formula; space group; method; result
BaH4I2O10·2H2O; C2/c; r2SCAN; "electron m* at 9° relative to the a–b plane normal 0.64 m_0; effective mass of electrons along the crystallographic b axis 0.77 m_0; electron effective mass in a direction tilted 9 degrees from the a axis 0.95 m_0"
LiTl2PdF6; I4/mmm; r2SCAN; "electron effective mass in the ab plane 2.0 m_0; conduction-band effective mass along c 3.6 m_0"
ZnVF5; P21/c; r2SCAN+U; electron effective mass in a direction tilted 2 degrees from the a axis 36 m_0
RbLiRuCl6; P312, #149; r2SCAN+rVV10; "electron effective mass in the ab plane 10 m_0; conduction-band effective mass along c 21 m_0"
Sr3AgSbO6; R-3c, #167; r2SCAN; "electron effective mass in the ab plane 0.42 m_0; conduction-band effective mass along c 0.35 m_0"
HgOsCl6; C2/c, #15; r2SCAN+rVV10; "effective mass of electrons along the crystallographic b axis 15 m_0; effective electron mass at 6° to the [101] direction 20 m_0; effective electron mass at 19° to the [10−1] direction 47 m_0"
NiGeO3; Pmma, #51; r2SCAN+U; "effective mass of electrons along the crystallographic b axis 0.31 m_0; conduction-band effective mass along a 0.36 m_0; conduction-band effective mass along c 0.37 m_0"
CsLiF2; C2/c, #15; r2SCAN; "effective mass of electrons along the crystallographic b axis 0.48 m_0; effective electron mass at 10° to the [101] direction 0.53 m_0; electron effective mass in a direction tilted 24 degrees from the a axis 0.54 m_0"
C7H12Cl6N6O6; C2, #5; r2SCAN+rVV10; "effective mass of electrons along the crystallographic b axis 1.4 m_0; electron effective mass in a direction tilted 3 degrees from the a axis 3.1 m_0; electron m* at 3° relative to the a–b plane normal 9.0 m_0"
YGaO3; C2/c, #15; r2SCAN; "electron effective mass in a direction tilted 4 degrees from the a axis 0.43 m_0; electron effective mass perpendicular to that direction 0.44 m_0"
Cs6OBr4; R-3c, #167; r2SCAN+rVV10; "electron effective mass in the ab plane 0.39 m_0; conduction-band effective mass along c 0.41 m_0"
HfS2I2; C2/m, #12; r2SCAN+rVV10; "effective mass of electrons along the crystallographic b axis 1.3 m_0; effective electron mass at 2° to the [101] direction 1.6 m_0; effective electron mass at 3° to the [10−1] direction 5.6 m_0"
BaPr2FeS5; I4/mcm; r2SCAN; "electron effective mass in the ab plane 11 m_0; conduction-band effective mass along c 2.2 m_0"
YAlO3; Imma; r2SCAN; "conduction-band effective mass along a 0.63 m_0; effective mass of electrons along the crystallographic b axis 0.75 m_0; conduction-band effective mass along c 1.2 m_0"
C18H28CuN6O10; P-1, #2; r2SCAN+rVV10; "electron effective mass at 21° from the normal to the bc plane 4.9 m_0; me* at 16° from b 19 m_0"
Sb2(HPO3)3; P-1, #2; r2SCAN; "electron effective mass in a direction tilted 4 degrees from the a axis 1.3 m_0; me* at 21° from b 3.6 m_0; electron m* at 4° relative to the a–b plane normal 6.8 m_0"
CoScCl6; C2, #5; r2SCAN+U+rVV10; "effective electron mass at 7° to the [101] direction 2.5 m_0; effective mass of electrons along the crystallographic b axis 7.6 m_0; effective electron mass at 7° to the [10−1] direction 28 m_0"
Rb2PdI2Cl2; Pmm2, #25; r2SCAN+rVV10; "effective mass of electrons along the crystallographic b axis 0.50 m_0; conduction-band effective mass along c 0.65 m_0; conduction-band effective mass along a 6.1 m_0"
LaOSe; I4/mmm, #139; r2SCAN; "electron effective mass in the ab plane 0.90 m_0; conduction-band effective mass along c 0.41 m_0"
Na2PbCl6; R-3; r2SCAN+rVV10; "electron effective mass in the ab plane 2.4 m_0; conduction-band effective mass along c 1.4 m_0"
CoAlW2O8; P-1, #2; r2SCAN+U; "electron effective mass at 15° from the normal to the ac plane 5.0 m_0; electron effective mass in a direction tilted 16 degrees from the a axis 19 m_0"
BaAg2SiTe2Se2; Fmm2; r2SCAN+rVV10; "conduction-band effective mass along a 0.16 m_0; effective mass of electrons along the crystallographic b axis 0.19 m_0; conduction-band effective mass along c 0.33 m_0"
BeZnSi2P4; I-4; r2SCAN; "electron effective mass in the ab plane 0.37 m_0; conduction-band effective mass along c 0.35 m_0"
K3TlNp2O9; P-3m1; r2SCAN; "electron effective mass in the ab plane 2.2 m_0; conduction-band effective mass along c 1.1 m_0"